Calculated properties

With HSE06, we obtain for a manganese atom occupying an yttrium lattice site in cubic yttrium oxide (charge +1, spin 3/2, on the Y site with 6 O at a mean 2.28 Å, about S6 symmetry) a net spin on all the Mn atoms of 3.19 electrons, a net spin on all the O atoms of -0.20 electrons and a net spin on all the Y atoms of 0.01 electrons.